r²SCAN run on Ta₂C (tantalum hemicarbide) (P3̄m1), fluorine hopping between interstitial positions, at the highest saddle for diffusion in three dimensions, F next to 4 Ta and 1 C, host C displaced off the lattice sites finished: vibrational energy ħω of F in the fixed host (lowest of three modes) = 58 meV, vibrational energy ħω of F in the fixed host (middle of three modes) = 67 meV, vibrational energy ħω of F in the fixed host (highest of three modes) = 75 meV
r²SCAN run on TaB₂ (tantalum diboride) (P6/mmm), fluorine hopping between interstitial positions, at the highest saddle for diffusion within the (001) plane, F next to 2 B (remark: the real crystal is probably full of vacancies, unlike this ideal one) finished: vibrational energy ħω of F in the fixed host (lower of two modes across the path) = 63 meV, vibrational energy ħω of F in the fixed host (higher of two modes across the path) = 70 meV